Simulation summary

compound	symmetry	functional	result	experiment
orthorhombic La2O3	Pnma	hybrid DFT (HSE06)	calculated band-gap energy 3.8 eV	La2O3 (P-3m1): band gap 6.0 eV (approximate)
orthorhombic Al4CO4	Cmc2_1	DFT (r2SCAN)	modulus of rigidity 73 GPa; tensile modulus 186 GPa	-
monoclinic ZrS2Cl2	C2/m	DFT-PBE	cell volume per atom 28 Å^3/atom	-
monoclinic ordered Cd0.5Zn0.5Cl2	P2/m	r2SCAN+rVV10	calculated band-gap energy 4.1 eV	-